Calculated properties

- Ag2CuSbSe4 (space group I-42m, No. 121), (100)-oriented surface, 5.7 Å thick film: DFT (r2SCAN) surface energy 0.46 J/m^2
- Sc2Zn (space group Pnma, No. 62), (100)-oriented surface, 6.1 Å thick film: PET-OMAD-S (machine-learned potential) surface energy 1.47 J/m^2
- PtSbAs (space group P21/c, No. 14), (001)-oriented surface, 12.5 Å thick film: TM (remark: doubtful: it includes the strain energy of another functional's geometry) surface energy 0.95 J/m^2
- Ba2YO3F (space group P4/nmm, No. 129), (100)-oriented surface, 6.5 Å thick film: TM (remark: doubtful: it includes the strain energy of another functional's geometry) surface energy 0.80 J/m^2
- InAlAsSb (space group R3m), (11-20) surface, 4.3 Å film: r²SCAN+SOC (remark: doubtful: it includes the strain energy of another functional's geometry) surface energy 0.44 J/m^2
- TiSnSb (space group Fddd, No. 70), (100)-oriented surface, 8.2 Å thick film: DFT-PBEsol surface energy 1.25 J/m^2
- V3Cr5 (space group P4/mmm, No. 123), (110)-oriented surface, 8.1 Å thick film: DFT-PBEsol surface energy 3.34 J/m^2
- YbRu2Si2 (space group I4/mmm, No. 139), (100)-oriented surface, 6.2 Å thick film: BEEF-vdW (remark: doubtful: it includes the strain energy of another functional's geometry) surface energy 2.01 J/m^2
- TaNi5 (space group Cmmm, No. 65), (100)-oriented surface, 9.0 Å thick film: PET-OMat-S (machine-learned potential) surface energy 2.48 J/m^2
- SrRuGe3 (space group P63/mmc, No. 194), (11-20)-oriented surface, 9.2 Å thick film: HISS (remark: doubtful: it includes the strain energy of another functional's geometry) surface energy 1.28 J/m^2
- CoNiCu3Al5 (space group P4mm, No. 99), (110)-oriented surface, 6.2 Å thick film: r²SCAN+rVV10 surface energy 1.69 J/m^2
- AgCd2GaSe4 (space group Cm, No. 8), (010)-oriented surface, 6.3 Å thick film: hybrid DFT (HSE06) surface energy 0.25 J/m^2
- NbPtGe (space group P21/m, No. 11), (010)-oriented surface, 7.8 Å thick film: MACE-MPA-0 (machine-learned potential) surface energy 1.69 J/m^2
- UBi2O6 (space group P-3m1), (11-20) surface, 5.8 Å film: hybrid DFT (HSE06) surface energy 0.23 J/m^2
- PtSbTe (space group P213, No. 198), (001)-oriented surface, 6.5 Å thick film: rMS-RPBEl (remark: doubtful: it includes the strain energy of another functional's geometry) surface energy 0.47 J/m^2
- VCrIrSi (space group F-43m, No. 216), (110)-oriented surface, 4.1 Å thick film: r²SCAN+SOC (remark: doubtful: it includes the strain energy of another functional's geometry) surface energy 1.93 J/m^2
- Sr2Pt2In (space group C2/c), (010) surface, 5.9 Å film: vdW-DF2 (remark: doubtful: it includes the strain energy of another functional's geometry) surface energy 1.01 J/m^2
- IrIn (space group C2/m), (010) surface, 8.9 Å film: DFT-PBEsol surface energy 1.36 J/m^2
- Rb2SiH5F (space group I4mm, No. 107), (100)-oriented surface, 11.4 Å thick film: PET-MAD-S 1.6+D3(BJ) (machine-learned potential) surface energy 0.30 J/m^2
- In3Al2P5 (space group C2/m, No. 12), (010)-oriented surface, 7.5 Å thick film: r²SCAN+SOC (remark: doubtful: it includes the strain energy of another functional's geometry) surface energy 0.67 J/m^2
- WPt5 (space group Cmmm, No. 65), (100)-oriented surface, 3.9 Å thick film: DFT (r2SCAN) surface energy 2.16 J/m^2
- RaPo (space group Fm-3m, No. 225), (001)-oriented surface, 14.6 Å thick film: DFT-PBEsol surface energy 0.25 J/m^2
- Co4Pt2Cu (space group R-3m, No. 166), (11-20)-oriented surface, 6.5 Å thick film: EAM (force field) surface energy 2.41 J/m^2
- low cristobalite (silica), (001)-oriented surface, 8.8 Å thick film: DFT-PBEsol surface energy 2.05 J/m^2; vs measured: SiO2 (phase not stated): mean surface energy = 0.307 J/m² (silica)
- Pd6Ge2S (space group P-62m, No. 189), (10-10)-oriented surface, 17.9 Å thick film: r²SCAN+SOC (remark: doubtful: it includes the strain energy of another functional's geometry) surface energy 1.34 J/m^2
- Y4N3 (space group R-3m), (11-20) surface, 5.2 Å film: r²SCAN+D3(BJ)-ATM (remark: doubtful: it includes the strain energy of another functional's geometry) surface energy 2.05 J/m^2
- Fe8Pt (space group I4/mmm), (100) surface, 4.3 Å film: hybrid DFT (HSE06) (remark: doubtful: it includes the strain energy of another functional's geometry) surface energy 2.02 J/m^2
- Nb6PtGa (space group I4/mmm, No. 139), (100)-oriented surface, 9.5 Å thick film: HSE12s (remark: doubtful: it includes the strain energy of another functional's geometry) surface energy 2.21 J/m^2
- Al5As3Sb2 (space group R3m, No. 160), (11-20)-oriented surface, 8.3 Å thick film: hybrid DFT (HSE06) surface energy 0.65 J/m^2
- RbMnSe2 (space group I-4m2, No. 119), (100)-oriented surface, 3.9 Å thick film: vdW-DF-cx (remark: doubtful: it includes the strain energy of another functional's geometry) surface energy 0.54 J/m^2
- uranium monosilicide (space group Pnma, No. 62), (010)-oriented surface, 3.5 Å thick film: PBEsol+SOC surface energy 1.45 J/m^2
- Hf3SiN (space group Cmcm, No. 63), (110)-oriented surface, 9.6 Å thick film: DFT (r2SCAN) surface energy 2.41 J/m^2